r2SCAN+rVV10//rev-vdW-DF2 gives Ti(CH3)Cl2(a) → TiCl2(a) + CH3(a) on the Si-terminated (111) surface of TiSi2 with the C54 structure (remark: the same calculation in rev-vdW-DF2 missed its lab check; a pose that displaces a surface atom is lower; the top lies below the separated reactants or products) an activation barrier from the adsorbed reactant of -0.05 eV.
ωB97M-V/SMD//B3LYP-D4 predicts that the intermediate in the aqueous oxidation of the Si-Si bond of SiH3-SiH3 (a cluster model of silicon) by H2O2 with F⁻ (3 further explicit waters, etchant at 1 mol/L, its parts already together, multistep oxidation; at this point: adduct) has a Si-Si Wiberg bond order (bond to the leaving group) of 0.95, an intrinsic atomic orbital charge on the central Si of 0.51 e, an intrinsic atomic orbital charge on the leaving Si of 0.32 e and a Si-O Wiberg bond order (new bond) of 0.29.
HSE06//r2SCAN+rVV10 gives Cl-covered InP(110) at a coverage of 10.9 Cl atoms/nm², starting from the clean surface (1.47 nm² supercell) (remark: a rebuilt layer, which a real surface needn't reach; r2SCAN+rVV10 missed its lab check on level shifts) a highest occupied level of the slab's upper half (relative to vacuum) of -6.62 eV and a lowest unoccupied level of the slab's upper half (relative to vacuum) of -4.43 eV.
rev-vdW-DF2//r2SCAN+rVV10 gives the reaction C-H* + RuO4 → C-(RuO4·H)* at a full inhibitor layer of bis(dimethylamino)dimethylsilane (bound by SiMe2(NMe2)2 + H* → SiC4H12N* + C2H7N; 0.7 per nm²) on methylated a-SiO2 (SiOCH model) with 2.8 Si-CH3 and 1.4 OH per nm² (surface cell area 1.45 nm²) (remark: not checked against measurements; one patch of a glass that a learned potential made; the slab may have a lower form) a transition-state energy (relative to the separated reactants) of 0.89 eV, an activation barrier (from the adsorbed state) of 1.29 eV, a shift of the transition-state energy by the inhibitor (inhibited less uninhibited surface, each at its best site) of 0.06 eV and a reaction energy (from the separated reactants to the adsorbed products) of -0.65 eV.
r2SCAN+rVV10 gives the reaction OH* + BuPO3H2 → O2P(OH)Bu* + H2O (BuPO3H2 = butylphosphonic acid) on Co native oxide surface model: wurtzite CoO(0001), 5.7 OH/nm², all bridging (surface cell area 1.40 nm²) (remark: not checked against measurements) a reaction energy (from the separated reactants to the adsorbed products) of -2.73 eV, a reaction energy (from the separated reactants to the separated products) of -1.37 eV and a desorption energy of the gaseous product of 1.36 eV.
transition-state theory on rev-vdW-DF2//r2SCAN+rVV10 predicts that HfCl4 adsorbed on a full inhibitor layer of benzotriazole (bound by benzotriazole → C6H5N3*; 1.9 per nm²), less one molecule per cell, on pristine Ru(0001) (surface cell area 1.57 nm²) (remark: not checked against measurements; with estimated vibrations) has a Arrhenius activation energy of molecular desorption (250 °C) of 2.57 eV, a log10 of the rate constant of molecular desorption in s⁻¹ (150 °C) of -13.0, a log10 of the rate constant of molecular desorption in s⁻¹ (250 °C) of -7.2 and a log10 of the rate constant of molecular desorption in s⁻¹ (350 °C) of -3.2.
r2SCAN molecular dynamics gives the recoil ejection of O from the surface of initially bare W(110), then modified (added O: 3.5 per nm²) (kick along the outward normal to the O atom, which has 3 O-W bonds to the surface and is outermost, 0.85 nm² cell at 0 K, one trajectory after a recoil of 7.79 eV) a magnetic moment within the O's atomic spheres (at 5.76 fs) of 0.00 μB, a magnetic moment within the O's atomic spheres (at 12.8 fs) of 0.00 μB, a magnetic moment within the O's atomic spheres (at 22.95 fs) of 1.08 μB, a magnetic moment within the O's atomic spheres (at 34.67 fs) of 1.28 μB, a magnetic moment within the O's atomic spheres (at 52.25 fs) of 1.38 μB and a magnetic moment within the O's atomic spheres (at 73.25 fs) of 1.44 μB.
LDA + Kubo-Greenwood on PBEsol geometries predicts that atomic site-swapping disorder in Ru-Al compound Ru2Al3 (I4/mmm) (chemical long-range order 0.75 on a scale from 0 for random to 1 for ordered, stationary atoms, mean over directions) (remark: not checked against measurements; the true value may be far higher, owing to localization; run without spin, though such a defect may be magnetic) has a residual resistivity of 282 μΩ cm.
ωB97X-D3(BJ) gives gaseous Zr(OiPr)⁻ (triplet, anion of: isopropoxozirconium) a Zr-O distance of 1.962 Å.
PBEsol with a finer k-mesh on r2SCAN+rVV10 geometries gives an orthorhombic (Pca2_1) Hf0.5Zr0.5O2(001) ferroelectric capacitor with Mo(110) electrodes at zero bias (8 cation planes thick, ordered alloy, bcc Mo strained to fit the film, abrupt single-domain model, polarization counted from cubic fluorite, polarized from bottom to top, with one O vacancy between cation planes 5 and 6 from the bottom, on a site that is fourfold in the bulk, one per 79 Å², neutral cell) (remark: not checked against measurements) a vacancy formation energy (relative to O2 at 0 K, uncorrected) of 6.00 eV.
HSE06 predicts that tetragonal (P42/nmc) ZrO2 with La on 3.12% of the cation sites, Al on 3.12% of the cation sites and compensating vacancies on 1.56% of the O sites (stress-free, one quasi-random Zr30LaAlO63 cell) (remark: not checked against measurements; the tetragonal cell is distorted, and is tetragonal only on average) has a computed band gap (counting any defect levels) of 5.58 eV.
ωB97M-V/C-PCM//B3LYP-D4 predicts that aqueous-phase rupture of the Ge–N linkage in Ge(OH)3-NH2, a molecular model of surface-oxidised germanium nitride, by H2O2 whose O–O bond stays unbroken (3 extra explicit H2O, [etchant] = 1 M, associative alternative to the lowest pathway found) (remark: this method missed its lab check) has a Gibbs energy barrier at 25 °C (largest rise from the reactants or any minimum reached first) of 52.3 kJ/mol.
scalar-relativistic r2SCAN predicts that a single gas-phase pair of neutral Fe and Ge atoms (for the lowest state found, signed by the polarity of the germanium end) has a dipole moment (0.25 Å apart) of -1.16 D, a dipole moment (0.3 Å apart) of -0.26 D, a dipole moment (0.35 Å apart) of 1.62 D, a dipole moment (0.4 Å apart) of -0.44 D, a dipole moment (0.45 Å apart) of -0.39 D and a dipole moment (0.5 Å apart) of -0.18 D.
transition-state theory on HSE06-D3(BJ)//r2SCAN+rVV10 predicts that HfCl4 adsorbed on a full inhibitor layer of ethanol (bound by EtOH + OH* → C2H5O* + H2O; 5.4 per nm²), less one molecule per cell, on OH-terminated amorphous Al2O3 (7.2 OH nm⁻²) (A = 1.11 nm², P = 10 Pa) (remark: not checked against measurements; one patch of a glass that a learned potential made; the slab has a lower form; with estimated vibrations) has a log10 of the equilibrium fractional coverage by the intact molecule, ignoring reactions (250 °C) of 0.0.
ωB97M-V/SMD//B3LYP-D4 gives water-induced Si–O bond scission in aqueous Si(OH)F2-OSiH3 (a molecular model of SiO2) (neat H₂O, associative path, 3 added explicit H₂O) (remark: this method missed its lab check; the change with temperature is unreliable) a Gibbs energy barrier at 80 °C (largest rise from the reactants or any minimum reached first) of 50.2 kJ/mol, a log10 of the Eyring rate per bond in s⁻¹ (80 °C, in pure water) of 5.4, a Gibbs energy barrier at 160 °C (largest rise from the reactants or any minimum reached first) of 63.5 kJ/mol and a log10 of the Eyring rate per bond in s⁻¹ (160 °C, in pure water) of 5.3.
r2SCAN+rVV10 gives adsorbed HfCl4 on a hydroxylated wurtzite ZnO(10-10) slab with 3.0 terminal OH, 3.0 bridging OH and 3.0 H2O per square nanometre (0.75 intact molecules per nm²) (remark: a bond of the surface opens) a net Bader charge on the adsorbate of -0.12 e and a vacuum level shift on adsorption of 1.13 eV.
LC-ωPBE-D3(BJ)/SMD//B3LYP-D4 with no outer waters gives the aqueous conversion of [Zn(NH3)2(OH)(H2O)2]⁺ (trigonal bipyramidal, singlet) to [Zn(NH3)2(OH)(H2O)]⁺ (tetrahedral, singlet) (reaction balanced with liquid water) (remark: not checked against measurements) a standard Gibbs energy change at 25 °C of -12.0 kJ/mol.
PBEsol ΔSCF on r2SCAN+rVV10 geometries predicts that a Si atom (in SiH3; bonded to 3 H, and to 2 Hf of the surface) of reacted Si2H6 (split into SiH3 (on O) and SiH3 (on Hf)) on clean monoclinic HfO2(-111) surface (coverage = 0.76/nm2) (remark: its lab check passed, but had no case like this; other products may be lower) has a core-level Si 2p3/2 binding energy (from the vacuum level of the adsorbate-free surface, calibrated to one measured line) of 104.57 eV.
r2SCAN+rVV10 predicts that one Xe atom in amorphous sp²-bonded BN (remark: not checked against measurements; the glass is a bond-switching model) has a solution energy at the lowest site (from the free gas, negative if bound, median over 5 cells) of -0.14 eV and a solution energy at the lowest site with zero-point energy (from the free gas, negative if bound, median over 5 cells) of -0.13 eV.
ωB97X-D3(BJ) predicts that gaseous BF2(OH)⁺ (doublet, cation of: difluoro(hydroxy)borane) has a zero-point energy of 0.584 eV, a lowest harmonic wavenumber of 232 cm-1 and a highest harmonic wavenumber of 3482 cm-1.
HSE06 on r2SCAN geometries predicts that an O atom (bonded to 3 In; to 3 In and 1 Zn without the defect; 3.34 Å from the defect) at interstitial H (charge +1; as a hydroxyl; nearest metals Ga at 2.5 Å, In at 2.7 Å, Zn at 3.0 Å, In at 3.2 Å and Ga at 3.6 Å) in amorphous InGaZnO4 quenched at 270 K/ps (remark: such values missed their lab check; a learned potential made the glass) has a quadrupole coupling C_Q of ¹⁷O of 3.38 MHz.
PBE0-D3(BJ) on r2SCAN+rVV10 geometries gives one He atom in amorphous Al3O3N network (energetically preferred site in one glass model, centered 2.18 Å from the nearest atom of the unperturbed network, closest approach He–Al at 2.20 Å) (remark: not checked against measurements; a learned potential made the glass) a solution energy (from the free gas, negative if bound) of 0.33 eV.
r²SCAN gives the V_N–Ge_Si center in beta-Si3N4 (P63/m) (N site surrounded by 3 Si atoms averaging 1.74 Å away, m_tot(q = -2) = 1 μB, m_tot(q = -3) = 0 μB, q = -3 not in its ground-state configuration) (remark: this method missed its lab check) a transition level above valence band (-2/-3) of 4.25 eV and a transition level below conduction band (-2/-3) of 0.73 eV.
r²SCAN gives the bcc Mo Σ5 (210)[001] symmetrical tilt grain boundary containing Al (solute coverage 1.13 atoms/nm²) (remark: this method missed its lab check) a segregation energy from its most stable site in bulk Mo (negative if bound) (most stable site) of -0.27 eV.